We ran DFT-PBEsol on SrYMg4 (space group No. 186) (using the SrCaMg4 cell parameters) (remark: doubtful) and found that its DOS within ~0.4 eV of E_F is 0.948 states/eV per atom.

We ran DFT (LDA) on InVTe4 (space group No. 11) (spin polarisation off) and found that its DOS within ~0.4 eV of E_F is 0.769 states/eV per atom.

When ZrTi5N6 (space group C2/m) (-1.2% uniaxial strain along [100]) is calculated with revTPSS, the DOS within ~0.4 eV of E_F is 0.399 states/eV per atom.

We ran MS2 on Ta3Nb4N7 (space group No. 12) and found that its DOS within ~0.4 eV of E_F is 0.374 states/eV per atom.

When delta-MoN (space group No. 186) ((0001)-plane biaxial strain: -0.8%) is calculated with DFT-PBEsol, the DOS within ~0.4 eV of E_F is 0.409 states/eV per atom, the energy relative to the unstrained structure is 2.857 meV/atom and the mean in-plane stress σ_∥ (positive = tensile) is -5.344 GPa.

We ran vdW-DF on TaSi5Ge6 (space group P-4m2) (at 2 GPa) and found that its DOS within ~0.4 eV of E_F is 0.307 states/eV per atom.

We ran DFT (LDA) on Zr4As5P3 (space group No. 6) ([010], [100] shear strain component = +2.25%) and found that its DOS within ~0.4 eV of E_F is 0.190 states/eV per atom, its energy relative to the unstrained structure is 3.379 meV/atom and its shearing stress (τ) is 2.716 GPa.

When InB5As2Sb4 (space group No. 156) is calculated with DFT-r2SCAN, the DOS within ~0.4 eV of E_F is 0.094 states/eV per atom.

When BaNi2PAs (space group No. 99) (AFM, alternating (110) planes) is calculated with rVV10 (remark: doubtful), the DOS within ~0.4 eV of E_F is 0.703 states/eV per atom.

When Rb4Au7Sn2 (space group No. 166) is calculated with DFT (LDA), the DOS within ~0.4 eV of E_F is 0.260 states/eV per atom.

When CoNi3Si8 (space group Pm-3m) is calculated with optB88-vdW (remark: doubtful), the DOS within ~0.4 eV of E_F is 0.169 states/eV per atom.

We ran DFT-r2SCAN on W3Mo5N8 (space group No. 164) (uniaxial strain ε = -3% along [1-100]) and found that its DOS within ~0.4 eV of E_F is 0.346 states/eV per atom, its energy relative to the unstrained structure is 16.77 meV/atom and its longitudinal stress in uniaxial tension (+) or compression (−) is -17.77 GPa.